Calculated properties

According to PBEsol ΔSCF on r²SCAN+rVV10 geometries, a surface Ga atom (bonded to 3 O, and to C of the adsorbate; 2.2 Å below the adsorbate-free surface's top heavy atom) beside intact adsorbed CO on amorphous InGaZnO₄ surface at a coverage of 6.9 OH per nm² (coverage = 0.86/nm2) (remark: its lab check passed, but had no case like this; one small patch, and a learned potential made the glass; the surface is metastable, as it has a lower form; at best metastable, as a reacted form is lower; a bond of the surface opens) has a ΔBE(Ga 2p3/2) vs. the substrate peak of 0.33 eV.